* MgHgS₂ [I4̄2d, #122]: PBEsol elastic constant C13 52.73 GPa, elastic constant C33 73.73 GPa, elastic constant C44 24.91 GPa, Poisson's ratio (Hill average) 0.370, longitudinal speed of sound in a polycrystal 4.008 km/s, transverse speed of sound in a polycrystal 1.823 km/s
* MgAgCu2 [P4/mmm]: PBEsol elastic constant C13 95.34 GPa, elastic constant C33 135.3 GPa, elastic constant C44 66.95 GPa, Drude plasma energy (mean over directions) 8.603 eV, Drude plasma energy (in the basal plane) 8.721 eV, Drude plasma energy (along c) 8.363 eV
* ScGa2AlN4 [I-4]: PBEsol elastic constant C13 150.3 GPa, elastic constant C33 232.6 GPa, elastic constant C44 107.8 GPa, Poisson's ratio (Hill average) 0.317, longitudinal speed of sound in a polycrystal 7.665 km/s, transverse speed of sound in a polycrystal 3.969 km/s
* Na₃AuTe₂ [R3̄c, #167]: WC elastic constant C13 12.56 GPa, elastic constant C33 53.46 GPa, elastic constant C44 8.33 GPa, Poisson's ratio (Hill average) 0.328, longitudinal speed of sound in a polycrystal 2.644 km/s, transverse speed of sound in a polycrystal 1.339 km/s
* Ag2GaBS4 [I-4]: LDA elastic constant C13 82.33 GPa, elastic constant C33 113.7 GPa, elastic constant C44 23.85 GPa, Poisson's ratio (Hill average) 0.380, longitudinal speed of sound in a polycrystal 5.120 km/s, transverse speed of sound in a polycrystal 2.253 km/s
* PbCdSnS₃ [P3m1, #156]: PBEsol elastic constant C13 52.56 GPa, elastic constant C33 92.79 GPa, elastic constant C44 32.15 GPa, Poisson's ratio (Hill average) 0.327, longitudinal speed of sound in a polycrystal 3.999 km/s, transverse speed of sound in a polycrystal 2.030 km/s
* FrLi₃S₂ [P3̄m1, #164]: PBEsol elastic constant C13 6.31 GPa, elastic constant C33 8.38 GPa, elastic constant C44 5.77 GPa, Poisson's ratio (Hill average) 0.289, longitudinal speed of sound in a polycrystal 2.285 km/s, transverse speed of sound in a polycrystal 1.245 km/s
* CaSr₂Sb₂ [P3̄m1, #164]: vdW-DF3-opt1 elastic constant C13 22.33 GPa, elastic constant C33 49.62 GPa, elastic constant C44 21.10 GPa, Poisson's ratio (Hill average) 0.314, longitudinal speed of sound in a polycrystal 3.545 km/s, transverse speed of sound in a polycrystal 1.845 km/s